Compound	Case	Method	Remark	Nearest-neighbour distance from Sb [angstrom]
extra Sb atom in OSG (SiCOH) with a CH3:Si ratio of 1:3	charge +2, mean over cells' lowest sites	r²SCAN	this method missed its lab check; the glass is a bond-switching model	2.17